DFT results

Task: estimate the r2SCAN meta-GGA result for monoclinic SrScBS4 in P2_1/m.
Answer: band-gap shift per unit pressure -24.9 meV/GPa, calculated dE_g/d ln V 1.37 eV, calculated volume deformation potential of the minimum direct band gap 0.08 eV and bulk modulus of elasticity 55.1 GPa

Q: What does r2SCAN+rVV10 give for C8H19N2O2PS2 in P-1?
A: The average Bader volume per C atom is 8.7 Å^3, the average Bader volume per H atom is 6.4 Å^3, the average Bader volume per P atom is 4.4 Å^3, the average Bader volume per O atom is 13.8 Å^3, the average Bader volume per N atom is 14.0 Å^3 and the average Bader volume per S atom is 33.4 Å^3.